At the HSE06 (partly with r2SCAN force constants) + T-matrix and Boltzmann transport level, interstitial Fe (Fe_i) in wurtzite zinc(II) oxide (P6_3mc) (charge +2, 4 unpaired electrons, no free-carrier scattering, 1e20 defects/cm³, averaged over directions) (remark: the same calculation in r2SCAN missed its lab check on dopants that give free carriers; the defect's scattering is probably a little low; leaves out scattering by the defect's spin or reorientation) shows a drop in κ_lat at T = 300 K of 47 % and an excess thermal resistivity at 300 K of 17 m K/kW.
According to HSE06 hybrid DFT, a Sc-on-Ga substitution (Sc_Ga) in CuAu-I ordered In0.5Ga0.5As (P-4m2) (an ordered alloy, in its lowest form at each charge) (remark: not checked against measurements) has a relaxation volume ΔV_rel of the 0 charge state of 11.4 Å3, a slope of the defect formation energy versus biaxial strain in the (001) plane (tensile positive) for charge state 0 of -73 meV/% and a slope of the formation energy with tensile strain under uniaxial stress along [100] of the tetragonal cell, charge 0 of -36 meV/%.
According to HSE06 (partly with r2SCAN force constants) + T-matrix and Boltzmann transport, W on Si's site in zinc-blende GeSi (F-43m) (ordered model, charge -1, 1 unpaired electron, no free-carrier scattering, 1e20 defects/cm³) (remark: the same calculation in r2SCAN missed its lab check on dopants that give free carriers; leaves out scattering by the defect's spin or reorientation; from a small supercell, whose images affect the defect strongly; the real, disordered material conducts heat much less well; the force constants are rough) has a κ_lat at 300 K with the defects modeled as pure mass disorder of 45.2 W/m·K and a LTC at 300 K with the defect modelled solely by changes in interatomic force constants of 54.4 W/m·K.
According to HSE06 hybrid DFT, the N–Li complex (N_O–Li_Zn) in IGZO (InGaZnO4) (P2/m) (with its cations ordered, on the O site with 2 Ga + 2 Zn neighbours at a mean 2.03 Å, net spin 0 μB at charge 0 and 1 μB at charge -1, in a metastable form at charge 0) (remark: one charge is never the lowest (negative U); a lower electronic state was found; such energies were too low in their lab check) has a vertical luminescence energy for conduction-band electron capture, initial defect charge 0 of 1.98 eV and a vertical photoionisation energy for hole release from charge state 0 of 1.04 eV.
According to HSE06 hybrid DFT, a V_O–2H complex near the o-Hf0.5Zr0.5O2(100)/a-Al2O3 interface (0.0 Å into the amorphous Al2O3 from interface 1) (remark: one site in one model; a metastable level; this method missed its lab check) has a trap energy above the o-Hf0.5Zr0.5O2 valence band maximum, +1/0 transition of 3.29 eV.
At the r2SCAN+rVV10 level, a surface O atom (bonded to Si, and to Zr of the adsorbate; 0.2 Å above the adsorbate-free surface's top heavy atom) beside the adsorbed product of the step O-Zr(MeCp)2(OMe)* + O3 → O-Zr(MeCp)(OMe)(MeCpO3)* (earlier: Zr(MeCp)2Me(OMe) binds at O-H and loses Me as CH4) on α-cristobalite SiO2(101) with 4.9 single silanols per nm² (coverage 0.61 per nm²) (remark: the product may have lower forms) shows an O-Si bond distance of 1.61 angstrom and a d(O–Zr_ads) of 1.96 angstrom.
According to r2SCAN meta-GGA, a Ga atom (bonded to 4 O; 3.57 Å from the defect) at an O vacancy holding two H (charge +2; as one H on metal and a hydroxyl; the missing O was bonded to 2 Ga and 1 Zn; nearest metals Ga at 1.8 Å, Ga at 1.9 Å, Zn at 2.6 Å, Ga at 2.9 Å and Ga at 3.7 Å) in amorphous In-Ga-Zn oxide (In:Ga:Zn = 1:4:1) (remark: such values missed their lab check; a learned potential made the glass) has a ⁷¹Ga NMR quadrupolar coupling parameter C_Q of 19.1 MHz and a η_Q of 0.71.
At the r2SCAN meta-GGA level, a Mn-on-Al substitution (Mn_Al) in ruthenium aluminide (RuAl) (Pm-3m) (CsCl type structure, 108-site supercell) (remark: not checked against measurements; the lone Mn would take another site where the host is poor in Ru) shows a site preference energy relative to Mn on the Ru site, in the Ru-rich limit of 0.58 eV.
According to r2SCAN + T-matrix and Boltzmann transport, a Ce-on-Ga substitution (Ce_Ga) in beta-gallia (octahedral Ga site, charge +1, no free-carrier scattering, 1e20 defects/cm³) (remark: this method missed its lab check on dopants that give free carriers; the defect's scattering is probably a little low) has an avg. phonon-defect scattering rate (ΔIFC only, f = 1.5 THz) of 5.7 ns⁻¹, an avg. phonon-defect scattering rate (ΔIFC only, f = 2 THz) of 85 ns⁻¹, an avg. phonon-defect scattering rate (ΔIFC only, f = 3 THz) of 69 ns⁻¹, an avg. phonon-defect scattering rate (ΔIFC only, f = 4 THz) of 91 ns⁻¹ and an avg. phonon-defect scattering rate (ΔIFC only, f = 6 THz) of 76 ns⁻¹.
According to HSE06 hybrid DFT, the F–Ga complex (F_i–Ga_In) in cubic indium sesquioxide (charge 0, spin 1/2, on the In site with 6 O at a mean 2.18 Å, about C1 symmetry, nucleus: O with 1 Ga at 2.12 Å and 3 In at 2.16 to 2.21 Å, 2.49 Å from the atom with the most spin) has a p-projected spin magnetization within the atom's PAW sphere of 0.090 electrons.
According to DD-RSH-CAM, interstitial Au (Au_i) in zincblende gallium(III) phosphide (F-43m) has a nearest-neighbour Au–P distance, charge state +1 of 2.34 angstrom and a nearest-neighbour Au–P distance, charge state -1 of 2.28 angstrom.
At the harmonic transition-state theory on RPBE//rev-vdW-DF2 level, MoO2I2* → MoO2I* + I* on Mo(321) precovered with 5.4 Al/nm² (1.11 nm² cell) (remark: may be too fast, as any rise to the separated fragments isn't counted) shows a log10 of the reactive sticking probability at 300 °C of 0.0.